Computed values

formula & symmetry & case & functional & remark & result \\
\hline
a-InGaZnO4 obtained at a quenching rate of 3 K ps⁻¹ & - & O atom (of a hydroxyl; neighbours In at 2.19 Å (which has 5 O), In at 2.19 Å (6 O), In at 2.30 Å (5 O); H at 0.974 Å; 0.97 Å from the defect) at an O vacancy holding two H (charge +2; as one H on metal and a hydroxyl; the missing O was bonded to 2 In and 1 Zn; nearest metals In at 2.1 Å, Zn at 2.1 Å, In at 2.2 Å, Ga at 2.9 Å and Zn at 3.4 Å) & LAK on r2SCAN geometries & such values missed their lab check; a learned potential made the glass & quadrupole coupling C_Q of ¹⁷O -6.15 MHz; field-gradient asymmetry η 0.17 \\
As dangling bond (backed by one Al, one Ga and one In) near the interface of Al2O3 on As-terminated In0.5Ga0.5As(001) & - & 1.0 Å into the In0.5Ga0.5As from interface 2, the lower As-terminated (001) face of In0.5Ga0.5As against Al2O3, total charge 0, reaction: As• + NH3 → As-NH2 + H & r2SCAN+rVV10 + transition-state theory with a kT/h prefactor & one path at one site in one model; the bonds that change differ from those named; the released atom ends up bonded, not free; not checked against measurements & log10 of the zero-point-corrected forward rate per second (at 125 °C) 3.2; log10 of the zero-point-corrected forward rate per second (at 400 °C) 7.4; log10 of the zero-point-corrected reverse rate per second (at 125 °C) -2.9; log10 of the zero-point-corrected reverse rate per second (at 400 °C) 3.8 \\
Ir_1 on clean ZrN(100) & - & adsorbed without reacting with the surface & r2SCAN+rVV10 & this method missed its lab check & binding energy against the free atom (positive if bound) 5.75 eV \\
aqueous oxidation of the Si-H bond of Si(OSiH3)3-H (a cluster model of silicon's native oxide) by H2O2 with NH3 & - & 3 extra explicit H2O, preassociated etchant at 1 mol/L, multistep oxidation & ωB97M-V/SMD//B3LYP-D4 & this method missed its lab check & gas-phase electronic part of the Gibbs energy barrier at 25 °C 28.8 kJ/mol; continuum solvation part of the Gibbs energy barrier at 25 °C -5.3 kJ/mol; zero-point part of the Gibbs energy barrier at 25 °C 5.8 kJ/mol; thermal enthalpy part of the Gibbs energy barrier at 25 °C -2.0 kJ/mol; entropic (-TΔS) part of the Gibbs energy barrier at 25 °C 63.7 kJ/mol \\
amorphous 1:3:2 indium-gallium-zinc oxide & - & Ga atom (neighbours O at 1.82, 1.88 and 1.89 Å; nearest metal Zn at 3.05 Å; 1.66 Å from the defect) with the most spin in its sphere at an O vacancy (charge +1; the missing O was bonded to 2 Ga and 1 Zn; nearest metals Ga at 1.7 Å, Zn at 2.9 Å, Ga at 3.0 Å, Ga at 3.1 Å and Ga at 3.3 Å) & HSE06 on r2SCAN geometries & a learned potential made the glass; this form is never the stable one in HSE06 & net s spin on the atom (in its PAW sphere) 0.159 electrons; net p spin on the atom (in its PAW sphere) 0.128 electrons; net d spin on the atom (in its PAW sphere) 0.004 electrons \\
substitutional N on the O site in amorphous In-Ga-O (In:Ga = 1:1) & - & EF at CBM, vs. ½N2 and ½O2, original O-site coordination: 1 Ga (2.02 Å) + 3 In (2.09, 2.17, 2.33 Å) & HISS & a learned potential made the glass; not checked against measurements, and a related check on crystals missed; a single hole may be bound too weakly; one site in one model & formation energy (charge 0) 4.91 eV \\
3-atom Mo nanocluster on a single-layer 1T-SnS2 nanosheet & - & adsorbed without reacting with the surface & r2SCAN+rVV10 & this method missed its lab check; a much lower form may have been missed; rests on an intact structure that is metastable against reacting with the surface; the flat form isn't level & energy of the heaped or upright form less the flat-lying form 1.71 eV \\
gas-phase dissociation Si(NMe2)2(OH) → Si(NMe2)2 + OH & - & - & ωB97M-V//ωB97X-D3(BJ) & not checked against measurements & bond dissociation energy at 0 K 3.32 eV \\
amorphous In-Ga-Zn oxide (In:Ga:Zn = 1:1:4) & - & Ga atom (bonded to 4 O; 3.73 Å from the defect) at an O vacancy holding one H (charge -1; as H on metal; the missing O was bonded to 1 In and 2 Zn; nearest metals Zn at 1.9 Å, Zn at 1.9 Å, In at 2.5 Å, Zn at 3.0 Å and Ga at 3.1 Å) & DFT-r2SCAN & such values missed their lab check; a learned potential made the glass; metals trap two of the electrons, and in HSE06 such forms are almost never as stable as charge +1; includes a lasting rearrangement of the glass & quadrupole coupling C_Q of ⁷¹Ga -13.6 MHz; field-gradient asymmetry η 0.54 \\
TiO2 (anatase, 8 f.u. cell, 1 Si in place of Ti) & - & (001)-oriented film under -2% biaxial strain, space group P-42m & r2SCAN+rVV10 & not checked against measurements; its symmetry isn't settled & strain energy relative to the stress-free cell 27.0 meV per formula unit; mean in-plane stress (positive if tensile) -6.6 GPa \\
clean monoclinic HfO2(-111) surface & - & etch step CF4(g) → CF3 (on 1 O) + F (on 1 Hf) (CF4 breaking its C-F bond), 1.31 nm² slab cell & RPBE//r2SCAN+rVV10 & not checked against measurements & activation barrier (from the adsorbed state) 1.98 eV; transition-state energy (relative to the separated reactants) 2.26 eV; reverse barrier 3.33 eV; overall barrier (largest rise from any state to a later one) 2.26 eV \\
the gas-phase reaction BH2(NiPr2) → BH2(NHiPr) + propene & - & - & PBE0-D3(BJ) & - & magnitude of the transition state's imaginary frequency 1960 cm-1; C-H distance in the transition state (breaking bond) 1.319 Å; N-C distance in the transition state (breaking bond) 2.220 Å; N-H distance in the transition state (forming bond) 1.482 Å \\
gas-phase reaction Zr(nBu)(NMe2)3 → Zr(NMe2)3 + nBu & - & - & a collision-limit estimate on CCSD(T)//PBE0-D3(BJ) & not checked against measurements & log10 of an upper bound on the high-pressure rate constant in s⁻¹ (200 °C) -12.1; log10 of an upper bound on the high-pressure rate constant in s⁻¹ (300 °C) -6.5; log10 of an upper bound on the high-pressure rate constant in s⁻¹ (400 °C) -2.5 \\
rutile GeO2 & P42/mnm & interstitial H, charge +1, atom: O with 1 H at 0.99 Å and 3 Ge at 2.01 to 2.06 Å, 1.0 Å from the defect & DFT-r2SCAN & - & Bader charge of O (ground state) -1.30 e; change in the Bader charge of O (from the perfect crystal) -0.01 e \\
Ti atom inserted into amorphous Ta4N5 & - & seeded in the largest open-volume sites and relaxed, site-averaged & DFT-r2SCAN & this method missed its lab check; a learned potential made the glass; some hops end in hardly any well; single hops understate the barrier to diffusion & barrier of the easiest single hop 1.66 eV; solution energy at the easiest hop's saddle (against bulk Ti) -0.06 eV \\
MoH2Cl2 → MoHCl2 + H (gas phase) & - & - & B2GP-PLYP-D3(BJ)//ωB97X-D3(BJ) & not checked against measurements & bond dissociation energy at 0 K 2.46 eV \\
bare, unpassivated (110) NiAl & - & Hf atom (bonded to 3 N and 5 C) of intact adsorbed HfCp(NMe2)3, areal coverage of 1.08 per square nanometer & r2SCAN+rVV10 & - & shortest bond length Hf-N 2.00 Å; longest bond length Hf-N 2.28 Å; shortest bond length Hf-C 2.48 Å; longest bond length Hf-C 2.52 Å; height above the adsorbate-free surface's top heavy atom 4.1 Å \\
gaseous IrMe(CO)2 & - & name: dicarbonyl(methyl)iridium & ωB97M-V//ωB97X-D3(BJ) & - & change in the cation's energy on relaxing from the neutral's geometry -0.70 eV; change in the anion's energy on relaxing from the neutral's geometry -0.28 eV \\
AlMe2Cl adsorbed on fluorinated β-Ga2O3(010), with 2.9 terminal F and 8.7 bridging F per nm² & - & coverage 0.73 per nm², reacted: split into AlCH3 (on F and O), CH3 (on Ga) and Cl (on Ga), 1 Al-C and 1 Al-Cl bonds opened & rev-vdW-DF2//r2SCAN+rVV10 & not checked against measurements; counts from the monomer, though the vapour can be largely dimers; the surface is metastable, as it has a lower form; other products may be lower & reactive adsorption energy from the gas (negative if exothermic) -3.15 eV \\
Ru(0001) slab, initially bare, with H surface coverage of 1.3 atoms per square nanometre & - & 0.76 nm² slab cell & r2SCAN+rVV10 & this method missed its lab check on level shifts & work function 5.10 eV; change in work function from the unmodified surface 0.02 eV \\
Si–O bond-breaking reaction in NH3-assisted aqueous hydrolysis of a low-k organosilicate, modeled by the Si(OSiH3)2(CH3)-OSiH3 cluster & - & associative pathway, 3 additional explicit waters, etchant concentration 1 mol/L & r2SCAN-D4/SMD//B3LYP-D4 & this method missed its lab check & Gibbs energy of the reactant complex relative to the separated reactants (25 °C) 31.3 kJ/mol; Gibbs energy of the first transition state relative to the separated reactants (Si-O forms and H transfer, 25 °C) 58.2 kJ/mol; Gibbs energy of the intermediate relative to the separated reactants (adduct, 25 °C) 51.3 kJ/mol; Gibbs energy of the second transition state relative to the separated reactants (Si-O breaks, 25 °C) 66.9 kJ/mol; Gibbs energy of the product complex relative to the separated reactants (25 °C) 17.7 kJ/mol \\
Hf(MeCp)2Me(OMe) adsorbed on bare Co(0001) & - & molecularly adsorbed at 0.68 per nm² & vdW-DF2 & the same calculation in r2SCAN+rVV10 missed its lab check; at best metastable, as a reacted form is lower in r2SCAN+rVV10 & adsorption energy (negative if bound) -0.78 eV \\
baddeleyite (zirconium oxide) & - & Co dopant on a Zr site, overall spin moment 4 μB when the defect charge is +1, 5 μB when it is 0 & DFT-r2SCAN & the same atoms are lower as another defect; the spin is unsure; such energies were too low in their lab check & vertical emission energy if radiative (electron capture at charge +1) 2.80 eV \\
Ru_1 on clean InAs(110) & - & - & HSE06+D3(BJ)//r2SCAN+rVV10 & the same calculation in r2SCAN+rVV10 missed its lab check on metal adatoms; the adatom is metastable, as it's lower once it enters or rearranges the surface; functionals disagree on its spin & adsorption energy from the free atom (negative if bound) -2.746 eV \\